* decomposition of adsorbed Si(CH₃)(OH) to adsorbed CH₃ and adsorbed SiOH on the Mo(110) surface: harmonic transition-state theory on r2SCAN+rVV10//rev-vdW-DF2 (remark: the same calculation in rev-vdW-DF2 missed its lab check on barriers) 200 °C forward rate constant, log10(k/s⁻¹) 7.1, 300 °C forward rate constant, log10(k/s⁻¹) 8.2, 400 °C forward rate constant, log10(k/s⁻¹) 8.9, log10 k_b (s⁻¹ per site, unit coverages) at 300 °C 2.7